Calculated properties

1. α-cristobalite SiO2(101) with 4.9 single silanols per nm², O atom (bonded to C and Al; accepting 2 H bonds from O) of intact adsorbed AlMe2(OiPr), coverage 0.61 per nm²: r2SCAN+rVV10 bonded O–C distance 1.45 Å, bonded O–Al distance 1.79 Å, shortest H-bond length H···A (accepted from O) 1.63 Å, height relative to the topmost heavy atom of the surface before adsorption 1.3 Å